DFT results

With r²SCAN, we obtain for Hf<sub>3</sub>Rh<sub>2</sub>Pd (Cmmm) a colour CIELAB (L*) of 74, a colour CIELAB (a*) of 6, a colour CIELAB (b*) of 24 and a colour CIELAB (C*) of 25.
Calculations on FeIr<sub>2</sub> (I4/mmm) with r²SCAN yield a colour CIELAB (L*) of 87, a colour CIELAB (a*) of 0.00, a colour CIELAB (b*) of 1 and a colour CIELAB (C*) of 1.